Computed values

Calculations on Mn2FeGa (F-43m) with PET-OMat-S (machine-learned potential) (remark: without LO-TO splitting) yield a top optical phonon of 264 cm-1.

Calculations on Ta5V (P4/mmm) with DFT (PBEsol) (remark: without LO-TO splitting) yield a top optical phonon of 208 cm-1.

With DFT (PBEsol), we obtain for OsSrK₂O₆ (#225) (remark: without LO-TO splitting) a top optical phonon of 850 cm-1.

Calculations on BeSrSbH (#156) (-3% uniaxial strain along [0001]) with DFT (r2SCAN) (remark: without LO-TO splitting) yield a top optical phonon of 1547 cm-1.

With DFT (PBEsol), we obtain for RuYSi (#129) (remark: without LO-TO splitting) a top optical phonon of 357 cm-1.

Calculations on GaLaAgCa (#216) with PBEsol+D3 (remark: without LO-TO splitting) yield a top optical phonon of 172 cm-1.

Calculations on thortveitite-type scandium digermanate (-1.5% biaxial strain in the (100) plane) with DFT (r2SCAN) (remark: without LO-TO splitting) yield a top optical phonon of 1036 cm-1.

Calculations on In₂BaO₄ (#227) (at 1.5 GPa) with DFT (PBEsol) (remark: without LO-TO splitting) yield a top optical phonon of 588 cm-1.

With PET-OMat-S (machine-learned potential), we obtain for Ga₂Ru₂YC (#123) (on the lattice of YFe2Ga2C) (remark: without LO-TO splitting) a top optical phonon of 742 cm-1.

With DFT (PBEsol), we obtain for KTlAgTaSe4 (I222) (remark: without LO-TO splitting) a top optical phonon of 265 cm-1.

With PET-OMAD-S+D3(BJ) (machine-learned potential), we obtain for AsPO₂F₆ (#2) (at 2 GPa) (remark: without LO-TO splitting) a top optical phonon of 1168 cm-1.

With rVV10, we obtain for CdPbSe₂ (#156) (remark: without LO-TO splitting) a top optical phonon of 202 cm-1.

Calculations on Pd₃CaB (#99) (+4.5% shear strain between [001] and [110]) with DFT (r2SCAN) (remark: without LO-TO splitting) yield a top optical phonon of 522 cm-1.

Calculations on cubic Laves phase Co₂La with vdW-DF-C09 (remark: without LO-TO splitting) yield a top optical phonon of 253 cm-1.

With DFT (r2SCAN), we obtain for CaBaPCl (#160) (remark: without LO-TO splitting) a top optical phonon of 254 cm-1.

Calculations on Rb₃VO₄ (rubidium orthovanadate) (#121) with DFT (PBEsol) (remark: without LO-TO splitting) yield a top optical phonon of 810 cm-1.

With DFT (r2SCAN), we obtain for K2AlF6 (P-3m1) (remark: without LO-TO splitting) a top optical phonon of 584 cm-1.

Calculations on YClBr₂ (#12) with HSE06+D3 (remark: without LO-TO splitting) yield a top optical phonon of 260 cm-1.

Calculations on BaNbP2O8 (C2/m) (+1.5% uniaxial strain along [100]) with MACE-MPA-0 (machine-learned potential) (remark: without LO-TO splitting) yield a top optical phonon of 1106 cm-1.

With DFT (r2SCAN), we obtain for ordered ZnS₀.₂₅Se₀.₇₅ (#156) (-0.5% biaxial strain in the (0001) plane) (remark: without LO-TO splitting) a top optical phonon of 317 cm-1.

With hybrid DFT (HSE06), we obtain for BiCa₂Sb₂ (#71) (remark: without LO-TO splitting) a top optical phonon of 183 cm-1.

Calculations on ordered Ga₀.₈Al₀.₂N (#119) with DFT (r2SCAN) (remark: without LO-TO splitting) yield a top optical phonon of 783 cm-1.

With B3LYP+SOC, we obtain for arsenopyrite-type iridium dinitride (+0.75% uniaxial strain along [100]) (remark: without LO-TO splitting) a top optical phonon of 897 cm-1.

With DFT (PBEsol), we obtain for ScTiW4 (F-43m) (remark: without LO-TO splitting) a top optical phonon of 278 cm-1.

With DFT (r2SCAN), we obtain for AuAgCl6 (P312) (+3.38% shear strain between [0001] and [1-100]) (remark: without LO-TO splitting) a top optical phonon of 305 cm-1.

With PET-MAD-S 1.6 (machine-learned potential), we obtain for VW₂Si₂Ge (#65) (remark: without LO-TO splitting) a top optical phonon of 414 cm-1.

Calculations on RuHf₂N₃ (#71) with DFT (r2SCAN) (remark: without LO-TO splitting) yield a top optical phonon of 609 cm-1.

Calculations on CuC2NH2Br (P-1) (-1.2% biaxial strain in the (010) plane) with r²SCAN+D3(BJ) (remark: without LO-TO splitting) yield a top optical phonon of 3193 cm-1.

With HISS, we obtain for In₄Mo (#229) (remark: without LO-TO splitting) a top optical phonon of 245 cm-1.

Calculations on VNbMoP3 (R3) with hybrid DFT (HSE06) (remark: without LO-TO splitting) yield a top optical phonon of 428 cm-1.

With DFT (PBEsol), we obtain for PtMn₂Ge (#123) (-3.6% uniaxial strain along [100], other dimensions held) (remark: without LO-TO splitting) a top optical phonon of 293 cm-1.

Calculations on LaPtSbO6 (P312) (-0.8% biaxial strain in the (0001) plane) with DFT (PBEsol) (remark: without LO-TO splitting) yield a top optical phonon of 665 cm-1.